Calculated properties

With r2SCAN+U, we obtain for AgNiRuF6 in P-31c a vibrational free energy (50 K) of 47 meV/atom, a vibrational free energy (100 K) of 44 meV/atom, a vibrational free energy (200 K) of 30 meV/atom, a vibrational free energy (298 K) of 6 meV/atom, a vibrational free energy (600 K) of -105 meV/atom and a vibrational free energy (1000 K) of -311 meV/atom.
With r2SCAN meta-GGA, we obtain for Li4As2O7 in P-1 a vibrational free energy (50 K) of 80 meV/atom, a vibrational free energy (100 K) of 79 meV/atom, a vibrational free energy (200 K) of 72 meV/atom, a vibrational free energy (298 K) of 58 meV/atom, a vibrational free energy (600 K) of -16 meV/atom and a vibrational free energy (1000 K) of -168 meV/atom.
With r2SCAN+U, we obtain for BaCaCrF7 in P2/c a vibrational free energy (50 K) of 49 meV/atom, a vibrational free energy (100 K) of 47 meV/atom, a vibrational free energy (200 K) of 34 meV/atom, a vibrational free energy (298 K) of 12 meV/atom, a vibrational free energy (600 K) of -94 meV/atom and a vibrational free energy (1000 K) of -292 meV/atom.
Calculations on K2SnO2 in P2_12_12_1 with r2SCAN meta-GGA yield a vibrational free energy (50 K) of 40 meV/atom, a vibrational free energy (100 K) of 35 meV/atom, a vibrational free energy (200 K) of 17 meV/atom, a vibrational free energy (298 K) of -11 meV/atom, a vibrational free energy (600 K) of -139 meV/atom and a vibrational free energy (1000 K) of -367 meV/atom.
With r2SCAN meta-GGA, we obtain for PdInTaO6 in P42nm a vibrational free energy (50 K) of 70 meV/atom, a vibrational free energy (100 K) of 68 meV/atom, a vibrational free energy (200 K) of 60 meV/atom, a vibrational free energy (298 K) of 44 meV/atom, a vibrational free energy (600 K) of -38 meV/atom and a vibrational free energy (1000 K) of -203 meV/atom.
With r2SCAN+U, we obtain for LaCrSeO6 in P-31c a vibrational free energy (50 K) of 73 meV/atom, a vibrational free energy (100 K) of 72 meV/atom, a vibrational free energy (200 K) of 64 meV/atom, a vibrational free energy (298 K) of 49 meV/atom, a vibrational free energy (600 K) of -30 meV/atom and a vibrational free energy (1000 K) of -190 meV/atom.
With r2SCAN meta-GGA, we obtain for BaO3 in Aea2 a vibrational free energy (50 K) of 56 meV/atom, a vibrational free energy (100 K) of 53 meV/atom, a vibrational free energy (200 K) of 37 meV/atom, a vibrational free energy (298 K) of 13 meV/atom, a vibrational free energy (600 K) of -99 meV/atom and a vibrational free energy (1000 K) of -304 meV/atom.
Calculations on Ba2MgSi2O7 in P-421m with r2SCAN meta-GGA yield a vibrational free energy (50 K) of 77 meV/atom, a vibrational free energy (100 K) of 75 meV/atom, a vibrational free energy (200 K) of 65 meV/atom, a vibrational free energy (298 K) of 49 meV/atom, a vibrational free energy (600 K) of -37 meV/atom and a vibrational free energy (1000 K) of -203 meV/atom.
With r2SCAN+U, we obtain for Sm2Mo2O7 in I4_1/a a vibrational free energy (50 K) of 62 meV/atom, a vibrational free energy (100 K) of 60 meV/atom, a vibrational free energy (200 K) of 50 meV/atom, a vibrational free energy (298 K) of 32 meV/atom, a vibrational free energy (600 K) of -60 meV/atom and a vibrational free energy (1000 K) of -237 meV/atom.
With r2SCAN+rVV10, we obtain for Ca5Sb2Te2 in Cmce a vibrational free energy (50 K) of 23 meV/atom, a vibrational free energy (100 K) of 17 meV/atom, a vibrational free energy (200 K) of -7 meV/atom, a vibrational free energy (298 K) of -43 meV/atom, a vibrational free energy (600 K) of -197 meV/atom and a vibrational free energy (1000 K) of -461 meV/atom.
With r2SCAN meta-GGA, we obtain for LaErO3 in Pnma a vibrational free energy (50 K) of 50 meV/atom, a vibrational free energy (100 K) of 48 meV/atom, a vibrational free energy (200 K) of 34 meV/atom, a vibrational free energy (298 K) of 12 meV/atom, a vibrational free energy (600 K) of -95 meV/atom and a vibrational free energy (1000 K) of -295 meV/atom.
Calculations on Ba2PtSe in R-3m with r2SCAN+rVV10 yield a vibrational free energy (50 K) of 14 meV/atom, a vibrational free energy (100 K) of 4 meV/atom, a vibrational free energy (200 K) of -30 meV/atom, a vibrational free energy (298 K) of -76 meV/atom, a vibrational free energy (600 K) of -262 meV/atom and a vibrational free energy (1000 K) of -569 meV/atom.
Calculations on ordered Mg0.75Cd0.25O in Cmmm with r2SCAN meta-GGA yield a vibrational free energy (50 K) of 63 meV/atom, a vibrational free energy (100 K) of 62 meV/atom, a vibrational free energy (200 K) of 55 meV/atom, a vibrational free energy (298 K) of 40 meV/atom, a vibrational free energy (600 K) of -42 meV/atom and a vibrational free energy (1000 K) of -207 meV/atom.
Calculations on orthorhombic perovskite KCaF3 with r2SCAN meta-GGA yield a vibrational free energy (50 K) of 38 meV/atom, a vibrational free energy (100 K) of 35 meV/atom, a vibrational free energy (200 K) of 18 meV/atom, a vibrational free energy (298 K) of -8 meV/atom, a vibrational free energy (600 K) of -131 meV/atom and a vibrational free energy (1000 K) of -353 meV/atom.
Calculations on MgCdTeSe in Cc with r2SCAN+rVV10 yield a vibrational free energy (50 K) of 25 meV/atom, a vibrational free energy (100 K) of 19 meV/atom, a vibrational free energy (200 K) of -6 meV/atom, a vibrational free energy (298 K) of -43 meV/atom, a vibrational free energy (600 K) of -198 meV/atom and a vibrational free energy (1000 K) of -463 meV/atom.
With r2SCAN+rVV10, we obtain for CoFeS2 in Aem2 a vibrational free energy (50 K) of 42 meV/atom, a vibrational free energy (100 K) of 39 meV/atom, a vibrational free energy (200 K) of 25 meV/atom, a vibrational free energy (298 K) of 1 meV/atom, a vibrational free energy (600 K) of -114 meV/atom and a vibrational free energy (1000 K) of -325 meV/atom.
With r2SCAN meta-GGA, we obtain for YAgSe2 in P-42_1m a vibrational free energy (50 K) of 21 meV/atom, a vibrational free energy (100 K) of 14 meV/atom, a vibrational free energy (200 K) of -12 meV/atom, a vibrational free energy (298 K) of -51 meV/atom, a vibrational free energy (600 K) of -212 meV/atom and a vibrational free energy (1000 K) of -486 meV/atom.
Calculations on Ag2CuAsO4 in P1 with r2SCAN meta-GGA yield a vibrational free energy (50 K) of 53 meV/atom, a vibrational free energy (100 K) of 49 meV/atom, a vibrational free energy (200 K) of 31 meV/atom, a vibrational free energy (298 K) of 5 meV/atom, a vibrational free energy (600 K) of -113 meV/atom and a vibrational free energy (1000 K) of -326 meV/atom.
With r2SCAN+rVV10, we obtain for C14H12CdN8S2 in P-1 a vibrational free energy (50 K) of 187 meV/atom, a vibrational free energy (100 K) of 185 meV/atom, a vibrational free energy (200 K) of 178 meV/atom, a vibrational free energy (298 K) of 166 meV/atom, a vibrational free energy (600 K) of 109 meV/atom and a vibrational free energy (1000 K) of -6 meV/atom.
Calculations on Ag3TaSe4 in P-43m with r2SCAN+rVV10 yield a vibrational free energy (50 K) of 23 meV/atom, a vibrational free energy (100 K) of 15 meV/atom, a vibrational free energy (200 K) of -12 meV/atom, a vibrational free energy (298 K) of -51 meV/atom, a vibrational free energy (600 K) of -213 meV/atom and a vibrational free energy (1000 K) of -489 meV/atom.
With r2SCAN meta-GGA, we obtain for InPO4·H2O in P-1 a vibrational free energy (50 K) of 136 meV/atom, a vibrational free energy (100 K) of 135 meV/atom, a vibrational free energy (200 K) of 128 meV/atom, a vibrational free energy (298 K) of 116 meV/atom, a vibrational free energy (600 K) of 49 meV/atom and a vibrational free energy (1000 K) of -86 meV/atom.
With r2SCAN+rVV10, we obtain for CuInSiTe4 in I-4 a vibrational free energy (50 K) of 25 meV/atom, a vibrational free energy (100 K) of 18 meV/atom, a vibrational free energy (200 K) of -8 meV/atom, a vibrational free energy (298 K) of -45 meV/atom, a vibrational free energy (600 K) of -203 meV/atom and a vibrational free energy (1000 K) of -472 meV/atom.
Calculations on Rb3PtH5 in P4/mbm with r2SCAN meta-GGA yield a vibrational free energy (50 K) of 103 meV/atom, a vibrational free energy (100 K) of 98 meV/atom, a vibrational free energy (200 K) of 79 meV/atom, a vibrational free energy (298 K) of 53 meV/atom, a vibrational free energy (600 K) of -57 meV/atom and a vibrational free energy (1000 K) of -252 meV/atom.
Calculations on Sc2SiO5 in I4_1/amd with r2SCAN meta-GGA yield a vibrational free energy (50 K) of 80 meV/atom, a vibrational free energy (100 K) of 80 meV/atom, a vibrational free energy (200 K) of 73 meV/atom, a vibrational free energy (298 K) of 60 meV/atom, a vibrational free energy (600 K) of -13 meV/atom and a vibrational free energy (1000 K) of -164 meV/atom.